Simulation summary

| Crystal | System | Method | Remark | QCC C_Q for Zn-67 [MHz] |
|---|---|---|---|---|
| amorphous InGaZnO4 of low density (5.53 g/cm³) | Zn atom (bonded to 5 O; 2.91 Å from the defect) at interstitial H (charge -1; as a hydroxyl; nearest metals Zn at 2.3 Å, In at 2.6 Å, Zn at 2.9 Å, In at 2.9 Å and Ga at 2.9 Å) | LAK on r2SCAN geometries | such values missed their lab check; a learned potential made the glass; metals trap two of the electrons, and in HSE06 such forms are almost never as stable as charge +1 | 8.6 |